Calculated properties

We ran r2SCAN+rVV10 on isopropoxodimethylaluminium adsorbed on amorphous Al$_{2}$O$_{3}$ surface bearing 7.2 OH groups per nm² (1.11 nm² periodic slab model) (remark: includes a surface proton's move; one patch of a glass that a learned potential made; the slab has a lower form) and found that its minimum O(molecule)–Al(surface) distance is 1.88 Å, its minimum Al(molecule)–O(surface) distance is 1.89 Å, its adsorption-induced elongation of the molecule's longest-stretched Al-O bond is 11 % and its net molecular charge in the adsorbed state (Bader partitioning) is 0.01 e.